| compound | case | method | remark | distance from Cl to the nearest host atom [Å] | coordination number of Cl |
|---|---|---|---|---|---|
| single Cl atom inserted into amorphous W$_{36}$Si$_{14}$N$_{50}$ | averaged over supercells, most stable site in each | DFT (r2SCAN) | a most stable site has a host atom moved to another place, and a lower one may have been missed; a learned potential made the glass | 2.39 | 4.3 |